1. amorphous SiO2 film surface with an areal OH density of 4.1/nm², reaction [C2H3O2]* + MoOCl4 → Cl* + [C2H3O2]MoOCl3 at a full inhibitor layer of acetic acid (bound by AcOH + OH* → C2H3O2* + H2O; 3.4 per nm²), less one molecule per cell,, 1.45 nm² surface unit cell: r²SCAN+rVV10 (remark: not checked against measurements; from a constrained structure, not a true saddle; one patch of a glass that a learned potential made; the slab has a lower form) transition-state energy relative to the separated reactants 0.96 eV, activation barrier from the adsorbed state 1.93 eV